free-standing (110) film of 12 cation layers cut from zinc blende (F-43m) AlN, indexed on a 4.4 × 4.4 × 4.4 Å cell, bare; r²SCAN+rVV10 (remark: not checked against measurements); surface stress along the 3.08 Å cell edge (tensile positive): -1.90 N/m; in-plane surface stress normal to the 3.08 Å lattice vector (positive = tensile): 0.09 N/m; absolute in-plane shear surface stress parallel to the 3.08 Å cell edge: 0.01 N/m